Computed values

compound, space group, case, functional, remark, ⁹¹Zr Fermi contact term A_iso [MHz]
monoclinic zirconium(IV) oxide, "P21/c, no. 14", "N substituting for O complexed with Y substituting for Zr, charge +1, spin 1/2, on the O site with 3 Zr at a mean 2.09 Å, about C1 symmetry, nucleus: Zr with 7 O at 2.04 to 2.30 Å, 3.14 Å from the atom with the most spin", r2SCAN on HSE06 geometries, the isotropic part is numerically unsure by about 3 MHz; the isotropic part lacks core polarization; in a test radical the isotropic part was over 25% off the all-electron value, -16.1
ordered Hf0.5Zr0.5O2, "Pc, no. 7", "Sc substituting for Hf complexed with W substituting for Hf, polar orthorhombic phase, Hf and Zr in alternate (001) planes, charge 0, spin 1/2, about C1 symmetry, nucleus: Zr with 7 O at 2.03 to 2.27 Å, 3.41 Å from the atom with the most spin", PBEsol on HSE06 geometries, hardly checked against measurements for such a metal; the isotropic part is numerically unsure by about 3 MHz; the isotropic part lacks core polarization, -8.02